Simulation summary

Crystal & Symmetry & System & Method & Remark & Result \\
\hline
CuSb$_2$F$_{12}$ & P-1 & - & r²SCAN+rVV10 and HSE06 & - & ε(0) 4.6 \\
As5Te7I & Cm & electrons & HSE06 with spin–orbit coupling & - & thermoelectric power (TEP) at 900 K with doping of 1e+18 per cubic centimetre -256 μV K⁻¹; thermoelectric power (TEP) at 900 K with doping of 1e+19 per cubic centimetre -352 μV K⁻¹; thermoelectric power (TEP) at 900 K with doping of 1e+20 per cubic centimetre -226 μV K⁻¹; thermoelectric power (TEP) at 900 K with doping of 1e+21 per cubic centimetre -74 μV K⁻¹ \\
zircon-type CrCaO$_4$ & - & - & DFT (r2SCAN) & - & average phonon frequency of the Ca atoms 209 cm^-1; average phonon frequency of the Cr atoms 456 cm^-1; average phonon frequency of the O atoms 438 cm^-1 \\
TaInO$_4$ & C2/m & absolute temperature 600 K & DFT (r2SCAN) & - & frequency at 50% cumulative lattice thermal conductivity 56 cm^-1; frequency at 90% cumulative lattice thermal conductivity 297 cm^-1 \\
V6C5 & P3112 & - & DFT (PBEsol) & - & TCR at room temperature 0.49 % per K; specific electrical resistance at 77 K 2.5 micro-ohm cm; electrical resistivity ρ at room temperature of a 8 nm wire oriented along the most favourable of the three axes 69 micro-ohm cm; current-weighted carrier mean free path ℓ (300 K) 4.4 nm; Drude scattering time τ at room temperature 18 fs; electronic part of the thermal conductivity at room temperature derived from the electrical resistivity via the W–F law 13 W/mK \\
Eu2BN2Br & R-3m & - & DFT (r2SCAN) & - & NN B–N separation 1.34 Å; NN Eu–N separation 2.47 Å; NN Eu–Br separation 3.24 Å \\
CaAs2O6 & P-31m & at 600 K & DFT (r2SCAN) & - & κ$_L$,a 10 W/mK; b-axis lattice thermal conductivity 10 W/mK; κ$_L$ along c 3.7 W/mK \\
AuF & P2$_1$/m & absolute temperature 600 K & r²SCAN+rVV10 & - & κ$_L$,a 0.98 W/mK; b-axis lattice thermal conductivity 10 W/mK; κ$_L$ along c 1.7 W/mK \\
SrSi2O5 & Cmce & at 300 K & DFT (r2SCAN) & - & upper cut-off frequency enclosing 50% of the integrated spectral thermal conductivity κ(ω) for 100 nm grains 128 cm^-1; upper cut-off frequency enclosing 90% of the integrated spectral thermal conductivity κ(ω) for 100 nm grains 424 cm^-1 \\
Bi$_2$NdO$_4$I & P4/mmm & - & hybrid DFT (HSE06) & - & electronic part of the relative permittivity (ε$_{el}$) 5.74; real part of the refractive index 2.40; n$_{max}$ − n$_{min}$ 0.212; reflectance in the transparent region below the gap 0.169; α$_{el}$ 22.5 Å³ per formula unit \\
tetragonal TlS & I4/mcm & holes & HSE06 with spin–orbit coupling & - & thermoelectric power (TEP) at room temperature with doping of 1e+18 per cubic centimetre 410 μV K⁻¹; thermoelectric power (TEP) at room temperature with doping of 1e+19 per cubic centimetre 219 μV K⁻¹; thermoelectric power (TEP) at room temperature with doping of 1e+20 per cubic centimetre 71 μV K⁻¹ \\
Al$_2$TeSe$_2$ & I4$_1$md & - & r²SCAN and r²SCAN+rVV10 & - & electronic part of the relative permittivity (ε$_{el}$) 5.48; lattice contribution to the permittivity ε$_{latt}$ 2.18; real part of the refractive index 2.34; n$_{max}$ − n$_{min}$ 0.062; reflectance in the transparent region below the gap 0.161; α$_{el}$ 20.2 Å³ per formula unit \\
As$_2$Te$_3$O$_{11}$ & P-1 & holes & HSE06 with spin–orbit coupling & - & peak relaxation-time-normalized power factor at room temperature 7.9 ×10¹⁰ W/(m K² s); peak relaxation-time-normalized power factor at 600 K 17 ×10¹⁰ W/(m K² s); peak relaxation-time-normalized power factor at 900 K 21 ×10¹⁰ W/(m K² s) \\
V$_2$MgO$_6$ & Amm2 & - & DFT (r2SCAN) & signs depend on the cell's orientation & ionic part of the EO coefficient r$_{51}$ 2.58 pm/V; ionic part of the EO coefficient r$_{33}$ 0.07 pm/V; ionic part of the EO coefficient r$_{42}$ -0.49 pm/V; ionic part of the EO coefficient r$_{13}$ -0.38 pm/V; ionic part of the EO coefficient r$_{23}$ -0.07 pm/V \\
Bi$_2$Ca$_2$O$_7$ & Imma & electrons in the conduction band & r²SCAN with spin–orbit coupling & The undoped crystal's own electrons and holes change the coefficient by 10 μV/K or more up to 10¹⁸ per cm³ at 900 K, and the second set's often at heavier doping and lower temperature too. Those values hang on the gap, and on giving electrons and holes the same relaxation time. r2SCAN usually makes a gap too narrow. HSE06 gives these bands a gap of 1.93 eV & peak relaxation-time-normalized power factor at room temperature 2.2 ×10¹⁰ W/(m K² s); peak relaxation-time-normalized power factor at 600 K 6.1 ×10¹⁰ W/(m K² s); peak relaxation-time-normalized power factor at 900 K 11 ×10¹⁰ W/(m K² s) \\
orthorhombic ZnSiN2 & Pna21 & - & DFT (r2SCAN) & - & thermal expansion coefficient along the a axis at room temperature 3.4 ppm/°C; thermal expansion coefficient along the b axis at room temperature 6.0 ppm/°C; linear thermal expansion coefficient along the c axis at room temperature 3.4 ppm/°C \\
Zn$_3$CdO$_4$ & P3m1 & - & HSE06 with spin–orbit coupling & - & intrinsic carrier concentration at 900 K 2.1e+15 per cm³ \\
AuCaAs & P6$_3$/mmc & holes & r²SCAN with spin–orbit coupling & The undoped crystal's own electrons and holes change the coefficient by 10 μV/K or more up to 10²⁰ per cm³ at 300 K, up to 10²⁰ at 600 K and up to 10²⁰ at 900 K, and the second set's often at heavier doping and lower temperature too. Those values hang on the overlap, and on giving electrons and holes the same relaxation time. r2SCAN can close a real gap & thermoelectric power (TEP) at 900 K with doping of 1e+18 per cubic centimetre 6 μV K⁻¹; thermoelectric power (TEP) at 900 K with doping of 1e+19 per cubic centimetre 8 μV K⁻¹; thermoelectric power (TEP) at 900 K with doping of 1e+20 per cubic centimetre 24 μV K⁻¹; thermoelectric power (TEP) at 900 K with doping of 1e+21 per cubic centimetre 44 μV K⁻¹ \\
MnRb$_3$F$_7$ & P4/mbm & - & r²SCAN+U and HSE06 & - & electronic part of the relative permittivity (ε$_{el}$) 2.21; lattice contribution to the permittivity ε$_{latt}$ 5.26; real part of the refractive index 1.49; n$_{max}$ − n$_{min}$ 0.014; reflectance in the transparent region below the gap 0.038; α$_{el}$ 12.8 Å³ per formula unit \\
Sr2FeCrAsO3 & P4/nmm & - & DFT (r2SCAN) & - & mean Sr on-site force constant 117 N/m; mean Fe on-site force constant 138 N/m; mean Cr on-site force constant 330 N/m; mean As on-site force constant 147 N/m; mean O on-site force constant 164 N/m \\
SiSeS & Cmmm & - & r²SCAN+rVV10 & - & square root of the per-axis mean-square displacement (MSD) of Si at 0 K 0.052 Å; square root of the per-axis mean-square displacement (MSD) of Se at 0 K 0.049 Å; square root of the per-axis mean-square displacement (MSD) of S at 0 K 0.058 Å \\
Cr$_4$InAuS$_8$ & F-43m & - & DFT (r2SCAN) & - & square root of the per-axis mean-square displacement (MSD) of Au at 298 K 0.128 Å; square root of the per-axis mean-square displacement (MSD) of In at 298 K 0.085 Å; square root of the per-axis mean-square displacement (MSD) of Cr at 298 K 0.077 Å; square root of the per-axis mean-square displacement (MSD) of S at 298 K 0.082 Å \\
Hg$_2$AgBS$_4$ & Pmn2$_1$ & - & DFT (r2SCAN) & - & mean Ag on-site force constant 41 N/m; mean Hg on-site force constant 69 N/m; mean B on-site force constant 205 N/m; mean S on-site force constant 155 N/m \\
PtSO$_4$ & P4$_2$/m & electrons in the conduction band & HSE06 with spin–orbit coupling & The electrons are so heavy that they may hop rather than move in bands, which the calculation assumes & thermoelectric power (TEP) at 900 K with doping of 1e+18 per cubic centimetre -848 μV K⁻¹; thermoelectric power (TEP) at 900 K with doping of 1e+19 per cubic centimetre -650 μV K⁻¹; thermoelectric power (TEP) at 900 K with doping of 1e+20 per cubic centimetre -451 μV K⁻¹; thermoelectric power (TEP) at 900 K with doping of 1e+21 per cubic centimetre -252 μV K⁻¹ \\